DFT (r2SCAN) gives Hg4MgSe2Te3 [Imm2] a density of 6.991 g/cm3, an average nearest-neighbor distance of 2.739 angstrom, a unit-cell edge length a of 4.539 angstrom, a cell parameter along the b axis of 4.546 angstrom, a lattice parameter c of 31.48 angstrom and a ⟨dNN⟩ (Mg site, 4-fold coordination) of 2.697 angstrom. DFT (r2SCAN) predicts that Ag1 Bi1 Ga2 Te2 [I-4m2] has a density of 6.291 g/cm3, an average nearest-neighbor distance of 2.713 angstrom, a unit-cell edge length a of 4.415 angstrom, a lattice parameter c of 19.27 angstrom and a ⟨dNN⟩ (Bi site, 4-fold coordination) of 2.720 angstrom. DFT (r2SCAN) predicts that Nb1 Rh2 [Cmcm] has a density of 11.03 g/cm3, an average nearest-neighbor distance of 2.701 angstrom, a unit-cell edge length a of 2.887 angstrom, a cell parameter along the b axis of 14.14 angstrom, a lattice parameter c of 4.409 angstrom and a ⟨dNN⟩ (Nb site, 12-fold coordination) of 2.769 angstrom. DFT (r2SCAN) predicts that Ca1 Ge1 S4 Zn1 [I-4] has a density of 3.252 g/cm3, an average nearest-neighbor distance of 2.336 angstrom, a unit-cell edge length a of 6.353 angstrom, a lattice parameter c of 7.750 angstrom and a ⟨dNN⟩ (Ca site, 4-fold coordination) of 2.945 angstrom. DFT (r2SCAN) gives Al1 Ga3 N2 Sb2 [R3m] a density of 5.490 g/cm3, an average nearest-neighbor distance of 2.133 angstrom, a unit-cell edge length a of 3.703 angstrom, a lattice parameter c of 38.78 angstrom and a ⟨dNN⟩ (Sb site, 4-fold coordination) of 2.594 angstrom. hybrid DFT (HSE06) gives Bi4 Ir4 Se3 Te1 [R3] a density of 12.69 g/cm3, an average nearest-neighbor distance of 2.611 angstrom, a unit-cell edge length a of 9.035 angstrom, a lattice parameter c of 10.94 angstrom and a ⟨dNN⟩ (Bi site, 4-fold coordination) of 2.717 angstrom. DFT (r2SCAN) predicts that Br1 Fr6 I1 Se2 [P-6m2] has a density of 4.761 g/cm3, an average nearest-neighbor distance of 3.619 angstrom, a unit-cell edge length a of 8.698 angstrom, a lattice parameter c of 9.066 angstrom and a ⟨dNN⟩ (Se site, 6-fold coordination) of 3.436 angstrom. DFT (r2SCAN) predicts that Rh2CuNi3 [Cmmm] has a density of 10.26 g/cm3, an average nearest-neighbor distance of 2.442 angstrom, a unit-cell edge length a of 4.211 angstrom, a cell parameter along the b axis of 12.67 angstrom, a lattice parameter c of 2.703 angstrom and a ⟨dNN⟩ (Ni site, 8-fold coordination) of 2.510 angstrom. DFT (r2SCAN) predicts that P4 Ru6 Zr1 [P-6m2] has a density of 9.079 g/cm3, an average nearest-neighbor distance of 2.371 angstrom, a unit-cell edge length a of 6.840 angstrom, a lattice parameter c of 3.708 angstrom and a ⟨dNN⟩ (Zr site, 12-fold coordination) of 2.938 angstrom. DFT (r2SCAN) predicts that As5 B3 Ga1 In1 [Cm] has a density of 5.515 g/cm3, an average nearest-neighbor distance of 2.188 angstrom, a unit-cell edge length a of 19.08 angstrom, a cell parameter along the b axis of 3.639 angstrom, a lattice parameter c of 5.344 angstrom and an interaxial angle β in the conventional cell of 106.2 degrees. DFT-PBEsol predicts that GaIn2As2Sb [I-4m2] has a density of 5.583 g/cm3, an average nearest-neighbor distance of 2.602 angstrom, a unit-cell edge length a of 4.310 angstrom, a lattice parameter c of 18.28 angstrom and a ⟨dNN⟩ (In site, 4-fold coordination) of 2.705 angstrom. DFT (r2SCAN) predicts that Ca1 Cd2 In1 [Fm-3m] has a density of 6.541 g/cm3, an average nearest-neighbor distance of 3.152 angstrom, a unit-cell edge length a of 7.279 angstrom and a ⟨dNN⟩ (Cd site, 8-fold coordination) of 3.152 angstrom. DFT (r2SCAN) predicts that Au1 In1 Zr1 [P63mc] has a density of 10.58 g/cm3, an average nearest-neighbor distance of 2.785 angstrom, a unit-cell edge length a of 4.592 angstrom, a lattice parameter c of 6.926 angstrom and a ⟨dNN⟩ (In site, 10-fold coordination) of 3.000 angstrom. DFT (r2SCAN) gives Bi1 Ga2 P1 [P3m1] a density of 6.117 g/cm3, an average nearest-neighbor distance of 2.468 angstrom, a unit-cell edge length a of 4.150 angstrom, a lattice parameter c of 6.905 angstrom and a ⟨dNN⟩ (Bi site, 4-fold coordination) of 2.669 angstrom. Experimentally, unstrained PbSe (clausthalite, Fm-3m) has a density of 8.269 g/cm³ (X-ray). r2SCAN+rVV10 gives rock-salt lead(II) selenide (ε_biax = -0.5% in the (110) plane) a density of 8.262 g/cm3, an average nearest-neighbor distance of 3.055 angstrom, a distance from lead to the closest atom in its first coordination shell of 3.055 angstrom, a maximum distance from Pb to its first-shell neighbors of 3.068 angstrom and a strain perpendicular to the (110) plane of 0.377 %. DFT (r2SCAN) gives Mg1 Pb1 S3 Sn1 [Imm2] a density of 5.313 g/cm3, an average nearest-neighbor distance of 2.701 angstrom, a unit-cell edge length a of 3.935 angstrom, a cell parameter along the b axis of 5.755 angstrom, a lattice parameter c of 12.32 angstrom and a ⟨dNN⟩ (S site, 6-fold coordination) of 2.864 angstrom. DFT-PBEsol predicts that Al2 Cu3 Ti1 [P4/mmm] has a density of 6.132 g/cm3, an average nearest-neighbor distance of 2.546 angstrom, a unit-cell edge length a of 2.890 angstrom, a lattice parameter c of 9.481 angstrom and a ⟨dNN⟩ (Cu site, 8-fold coordination) of 2.585 angstrom. DFT (r2SCAN) predicts that Y2Mn2FeCoGe4 [C222] has a density of 6.723 g/cm3, an average nearest-neighbor distance of 2.584 angstrom, a unit-cell edge length a of 5.616 angstrom, a cell parameter along the b axis of 10.87 angstrom, a lattice parameter c of 5.610 angstrom and a mean nearest-neighbour (NN) distance of iron for a coordination number of 4 of 2.483 angstrom. DFT (r2SCAN) gives HfTaGe4 [C2/m] a density of 10.57 g/cm3, an average nearest-neighbor distance of 2.774 angstrom, a unit-cell edge length a of 9.257 angstrom, a cell parameter along the b axis of 3.427 angstrom, a lattice parameter c of 6.914 angstrom and an interaxial angle β in the conventional cell of 111.5 degrees. DFT (r2SCAN) predicts that Ag3 Bi6 Ni2 Pt1 [R-3] has a density of 11.25 g/cm3, an average nearest-neighbor distance of 2.768 angstrom, a unit-cell edge length a of 7.542 angstrom, a lattice parameter c of 17.00 angstrom, a mean nearest-neighbour (NN) distance of platinum for a coordination number of 8 of 2.847 angstrom and a mean nearest-neighbour (NN) distance of nickel for a coordination number of 8 of 2.760 angstrom. DFT (r2SCAN) gives SrCuPtGa2 [I-4m2] a density of 8.227 g/cm3, an average nearest-neighbor distance of 2.669 angstrom, a lattice parameter c of 10.28 angstrom and a ⟨dNN⟩ (Ga site, 5-fold coordination) of 2.541 angstrom. DFT (r2SCAN) predicts that Co4 Hf1 Nb1 Si4 [Cmmm] has a density of 8.027 g/cm3, an average nearest-neighbor distance of 2.332 angstrom, a unit-cell edge length a of 5.162 angstrom, a cell parameter along the b axis of 9.618 angstrom, a lattice parameter c of 5.163 angstrom and a ⟨dNN⟩ (Nb site, 16-fold coordination) of 2.923 angstrom. r2SCAN+D3(BJ) predicts that Pd1 Pt3 S8 [P-3m1] has a density of 7.132 g/cm3, an average nearest-neighbor distance of 2.386 angstrom, a unit-cell edge length a of 7.097 angstrom, a lattice parameter c of 5.061 angstrom, a mean nearest-neighbour (NN) distance of palladium for a coordination number of 6 of 2.393 angstrom and a mean nearest-neighbour (NN) distance of platinum for a coordination number of 6 of 2.386 angstrom. r2SCAN+D3(BJ) gives Rh3P3ICl5 [P31m] a density of 4.659 g/cm3, an average nearest-neighbor distance of 2.266 angstrom, a unit-cell edge length a of 6.041 angstrom, a lattice parameter c of 7.960 angstrom, an average Cl nearest-neighbor distance of 2.345 angstrom and an average I nearest-neighbor distance of 2.387 angstrom.